First-principles data

Ta2NbW5 (I4/mmm), (100) surface, 11.3 Å film | HSE12s | work function φ 4.9 eV
Ni2AuGa (Pmma), (001) surface, 12.3 Å film | r2SCAN meta-GGA | work function φ 4.9 eV
CZr₂ (R3̄m, rhombohedral), (112̄0) facet, 8.3 Å film | r²SCAN+rVV10 | work function φ 3.1 eV
C₂N₂NbTa₃ (P6̄m2, hexagonal), (112̄0) facet, 6.0 Å film | r2SCAN meta-GGA | work function φ 4.4 eV